Computed values

formula	system	functional	remark	result
a-GaZnO (Ga:Zn = 2:1)	O atom (bonded to 2 Ga and 1 Zn; 3.78 Å from the defect) at interstitial H (charge -1; as H on metal; nearest metals Ga at 1.5 Å, Ga at 3.3 Å, Zn at 3.3 Å, Ga at 3.3 Å and Ga at 3.4 Å)	HSE06 on r²SCAN geometries	such values missed their lab check; a learned potential made the glass; usually not the lowest form at this charge; includes a lasting rearrangement of the glass	C_Q(¹⁷O) 4.75 MHz
a-InGaO (In:Ga = 2:1)	O atom (bonded to 2 In and 1 Ga; to 3 In and 1 Ga without the defect; 2.89 Å from the defect) at an O vacancy (charge +2; the missing O was bonded to 2 In and 1 Ga; nearest metals In at 2.0 Å, In at 2.1 Å, Ga at 2.4 Å, In at 2.9 Å and Ga at 3.4 Å)	HSE06 on r²SCAN geometries	such values missed their lab check; a learned potential made the glass; includes a lasting rearrangement of the glass	C_Q(¹⁷O) 4.48 MHz
amorphous Ga-Zn oxide (Ga:Zn = 1:1)	O atom (bonded to 3 Ga; 3.16 Å from the defect) at an O vacancy (charge 0; the missing O was bonded to 2 Ga and 1 Zn; nearest metals Ga at 1.2 Å, Ga at 1.6 Å, Zn at 2.1 Å, Zn at 2.8 Å and Ga at 3.2 Å)	r2SCAN	such values missed their lab check; a learned potential made the glass	C_Q(¹⁷O) 5.61 MHz; asymmetry parameter η of the electric field gradient tensor 0.42
a-In–Ga–Zn–O with cation ratio In:Ga:Zn = 2:1:2	O atom (bonded to 3 In and 1 Zn; 3.19 Å from the defect) at an O vacancy (charge 0; the missing O was bonded to 2 In and 1 Zn; nearest metals In at 1.7 Å, In at 1.9 Å, Zn at 2.0 Å, Zn at 2.9 Å and Ga at 3.6 Å)	HSE06 on r²SCAN geometries	such values missed their lab check; a learned potential made the glass	C_Q(¹⁷O) 2.18 MHz
a-In–Ga–Zn–O with cation ratio In:Ga:Zn = 4:1:1	O atom (bonded to 4 In; 2.97 Å from the defect) at an O vacancy (charge +2; the missing O was bonded to 4 In; nearest metals In at 2.2 Å, In at 2.4 Å, In at 2.5 Å, In at 2.7 Å and In at 3.6 Å)	HSE06 on r²SCAN geometries	such values missed their lab check; a learned potential made the glass	C_Q(¹⁷O) -4.21 MHz
amorphous Ga2O3	O atom (bonded to 3 Ga; 2.99 Å from the defect) at interstitial H (charge +1; as a hydroxyl; nearest metals Ga at 2.3 Å, Ga at 2.3 Å, Ga at 2.5 Å, Ga at 2.5 Å and Ga at 3.1 Å)	r2SCAN	such values missed their lab check; a learned potential made the glass	C_Q(¹⁷O) 7.36 MHz; asymmetry parameter η of the electric field gradient tensor 0.56
a-GaZnO (Ga:Zn = 1:5)	O atom (bonded to 4 Zn at 1.89 to 2.04 Å), no defects, quench #4	r2SCAN	such values missed their lab check; a learned potential made the glass	C_Q(¹⁷O) 1.99 MHz; asymmetry parameter η of the electric field gradient tensor 0.43
amorphous In-Ga-Zn oxide (In:Ga:Zn = 1:3:6)	O atom (bonded to 1 Ga and 2 Zn; to 1 Ga and 3 Zn without the defect; 2.89 Å from the defect) at an O vacancy holding one H (charge -1; as H on metal; the missing O was bonded to 1 Ga and 3 Zn; nearest metals Zn at 1.9 Å, Zn at 2.0 Å, Ga at 2.1 Å, Zn at 2.7 Å and Ga at 2.8 Å)	HSE06 on r²SCAN geometries	such values missed their lab check; a learned potential made the glass; metals trap two of the electrons, and in HSE06 such forms are almost never as stable as charge +1	C_Q(¹⁷O) 4.18 MHz